LaI2Cl in Cmcm, orthorhombic, (023) face
functional: r2SCAN+rVV10
surface energy: 0.16 J/m2

Ta2WCo3Ga2As in C222, (301) surface, no spin
functional: r2SCAN meta-GGA
surface energy: 2.74 J/m2

CaIrIn4 in Pmma, orthorhombic, (111) face
functional: r2SCAN meta-GGA
surface energy: 0.95 J/m2

Ta2FeCoGeSb in I212121, orthorhombic, (103) face, ISPIN = 1
functional: r2SCAN+rVV10
surface energy: 2.80 J/m2

Ga8Al7PbAs16 in Fmm2, orthorhombic, (100) face
functional: r2SCAN meta-GGA
remark: may be polar
surface energy: 0.66 J/m2

Cd3BeTe4 in Pmn21, orthorhombic, (010) face
functional: r2SCAN+rVV10
surface energy: 0.36 J/m2

Hf10Ge7 in P-31m, (3-1-21) surface
functional: r2SCAN meta-GGA
surface energy: 1.90 J/m2

ordered Ge0.2Si0.8C in I-4, tetragonal, (132) face
functional: r2SCAN meta-GGA
remark: may be polar
surface energy: 3.11 J/m2

ZrAl3-type Pd3Tl in I4/mmm, tetragonal, (114) face
functional: r2SCAN meta-GGA
surface energy: 1.15 J/m2

Sc3RuC4 in Immm, (112) surface
functional: r2SCAN meta-GGA
surface energy: 1.69 J/m2

Ti4(CN2)N4 in Immm, orthorhombic, (015) face
functional: r2SCAN meta-GGA
surface energy: 1.02 J/m2

Ti6Ru6OsAl in R-3m, (10-11) surface
functional: r2SCAN meta-GGA
surface energy: 3.05 J/m2

MoSn15Ge16Si31As in P1, triclinic, (100) face
functional: r2SCAN meta-GGA
surface energy: 1.00 J/m2

beryllium molybdate (BeMoO4) in I-4, tetragonal, (112) face
functional: r2SCAN+rVV10
surface energy: 0.46 J/m2

Sc2Mg7 in R3m, (01-12) surface
functional: r2SCAN meta-GGA
surface energy: 0.97 J/m2

Th2Pd6B in Fm-3m, (111) surface
functional: r2SCAN meta-GGA
surface energy: 0.92 J/m2

TiIrO4 in Cmmm, (130) surface
functional: r2SCAN meta-GGA
surface energy: 1.42 J/m2

BaAg2GeS4 in I222, orthorhombic, (010) face
functional: r2SCAN+rVV10
remark: perhaps lowered by a distortion
surface energy: 0.52 J/m2

LaNiIr in Imma, orthorhombic, (112) face, ISPIN = 1
functional: r2SCAN meta-GGA
remark: perhaps lowered by a distortion
surface energy: 1.40 J/m2

pentavanadium trisilicide (V5Si3) in I4/mcm, tetragonal, (101) face
functional: r2SCAN meta-GGA
surface energy: 2.45 J/m2

Zr3AlGe2Si3 in Cmcm, orthorhombic, (131) face
functional: r2SCAN meta-GGA
surface energy: 1.64 J/m2

ZrTa2N4 in Cmcm, orthorhombic, (130) face
functional: r2SCAN meta-GGA
surface energy: 1.72 J/m2

ordered Ga0.5Al0.5Te in R3m, rhombohedral, (01-18) face
functional: r2SCAN meta-GGA
remark: may be polar
surface energy: 0.37 J/m2

Hf2ZrTi2Os5Ir5Al5 in C2, (10-2) surface
functional: r2SCAN meta-GGA
surface energy: 2.71 J/m2

Pb2RhTaO6 in Fm-3m, cubic, (311) face
functional: r2SCAN meta-GGA
surface energy: 1.19 J/m2

CsAl2SbTe2 in P-4m2, tetragonal, (110) face
functional: r2SCAN+rVV10
surface energy: 0.48 J/m2

ordered Ta1.5Nb0.5Ni in Fmm2, orthorhombic, (131) face, ISPIN = 1
functional: r2SCAN meta-GGA
surface energy: 2.68 J/m2

Ti3VCo2O in Fd-3m, (110) surface
functional: DFT (PBEsol)
surface energy: 2.69 J/m2

tin(II) tungstate (SnWO4) in Pbcn, orthorhombic, (110) face
functional: r2SCAN+rVV10
surface energy: 0.25 J/m2

ZrGa2 in P63/mmc, (11-23) surface
functional: r2SCAN meta-GGA
remark: perhaps lowered by a distortion
surface energy: 1.45 J/m2

ErScNi in Pm, (010) surface, no spin
functional: r2SCAN meta-GGA
surface energy: 1.30 J/m2

beryllium telluride (BeTe) in P63mc, hexagonal, (11-20) face
functional: r2SCAN+rVV10
surface energy: 0.56 J/m2